Computed values

Sn2SiGe in P63mc / r2SCAN / energy of mixing from SnGe and SnSi in the P63/mmc structure 4.791 meV/atom